First-principles data

## freestanding HfO2 membrane with (112) faces and 8 cation layers, derived from the tetragonal P42/nmc polymorph, Miller indices referred to a 3.6 × 3.6 × 5.2 Å cell, 3 NH3 adsorbed per 36 Å² surface cell on each side
one-shot HSE06 on r²SCAN+rVV10 orbitals and geometries results
remark: not checked against measurements; the film left that phase as it relaxed, and what it became depends on the search; some molecules are loosely bound and turn easily; sensitive to the arrangement of H; the k-mesh can miss a band edge
VBM depth below the mean vacuum level of the two faces: 5.80 eV
electron affinity averaged over both surfaces: 0.77 eV
calculated bandgap (counting any surface states): 5.0 eV